First-principles data

compound & theory & remark & result \\
\hline
cyclo[C(CH₂CH₃)(SiH)CHCHCHCH]* -> cyclo[C(CH₂CH₃)(Si)CHCHCHCH]* + H* on Si-terminated CoSi₂(111) & r²SCAN+rVV10//rev-vdW-DF2 & the same calculation in rev-vdW-DF2 missed its lab check & forward activation barrier from the adsorbed reactant 0.95 eV \\
the reaction CF2* → CF* + F* on Rh(111) & rev-vdW-DF2 & this method missed its lab check & forward activation barrier from the adsorbed reactant 0.38 eV \\
dissociation of adsorbed CH₃NH₂ into CH₂NH₂* and H* on Si-terminated C54 TiSi₂(111) & RPBE//rev-vdW-DF2 & the barrier may be too low, as DFT didn't follow the whole path & forward activation barrier from the adsorbed reactant 1.46 eV; transition-state energy relative to the gas-phase reactant 1.23 eV \\
the reaction CH2N* → CH2* + N* on Ru(10-15) & rev-vdW-DF2 & this method missed its lab check & forward activation barrier from the adsorbed reactant 0.89 eV \\